Calculated properties

LDA run on ordered FeTa2S2.5Se2.5 (Cm), NM calculation (remark: doubtful: it includes the strain energy of another functional's geometry) finished: energy relative to the ferromagnetic start = -23.50 meV per Fe atom